PET-MAD-S 1.6 (machine-learned potential) run on Zn3N2 in R-3c, rhombohedral finished: formation enthalpy = 0.00 eV per atom; vs lab value: Zn3N2 (cubic D5_3 type, Ia-3): formation enthalpy = -22.2 kJ/mol, or -0.046 eV/atom (298 K)
mTASK run on AlGaS2Se in Cmc21, orthorhombic, (010) in-plane biaxial strain of -0.8% finished: mh* (harmonic average over directions) = 1.177 m_0
LDA run on L12 PtNi3 in Pm-3m, cubic, (111) in-plane biaxial strain of +2% finished: average DOS within approximately ±0.2 eV of the Fermi level = 1.684 states/eV per atom, average Fermi velocity = 2.461 10⁵ m/s, DOS spin polarization near EF = -59.15 %, largest atomic spin magnetic moment = 0.658 μ_B, strain energy = 12.69 meV/atom, average in-plane stress (tensile positive) = 9.174 GPa
PBEsol run on AlB4Sb3As2 in R3m, rhombohedral, uniaxial strain ∥ [11-20]: +0.75% finished: cell volume per atom = 17.8 Å^3/atom